With HISS, we obtain for Mg2CdZnTe4 (I-42m) a theoretical maximum bandgap in the neighbourhood of the Fermi energy of 2.763 eV and a theoretical gap between the highest occupied and lowest unoccupied levels of 2.763 eV.